[DFT (r2SCAN)] Ti2CN [No. 141], migration of the Pt interstitial, ordered phase of the alloy: Bader charge on Pt in the most stable configuration = -1.06 e, Pt magnetic moment in the lowest-energy configuration = 0 μ_B, relaxation volume Ω_rel of the lowest-energy state = 26.1 Å3, shortest Pt-C distance in the lowest-energy state = 2.15 angstrom, shortest Pt-Ti distance in the lowest-energy state = 2.38 angstrom